Simulation summary

[vdW-DF2] orthorhombic Ge1 Hf1 Mo1 (100) (No. 62), 13.9 Å thick film: work function = 3.03 eV
[r2SCAN+SOC] tetragonal Ga4 Pd1 Sc5 (110) (No. 123), 9.4 Å thick film: work function = 3.82 eV
[r2SCAN+rVV10] WCr (P4/nmm), (001) surface, 18.0 Å film: work function = 4.42 eV
[HSE06] cubic Ca1 Tl3 (311) (No. 221), 5.7 Å thick film: work function = 3.42 eV
[BEEF-vdW] Zr4AgZn (P4/mmm), (110) surface, 6.9 Å film: work function = 4.12 eV
[HSE06] Al4 Au1 Ba2 Pt1, (010)-oriented slab, thickness ≈ 8 Å, indices referred to the ordered cell, In substituted for the outermost Al (remark: doubtful: this k-mesh is coarse for a metal): work function = 3.66 eV
[HISS+SOC] tetragonal Ga1 In1 La2 (110) (No. 123), 10.7 Å thick film: work function = 2.95 eV
[PBEsol] tetragonal Cu1 La1 Ni1 Si2 (100) (No. 129), 4.1 Å thick film: work function = 2.96 eV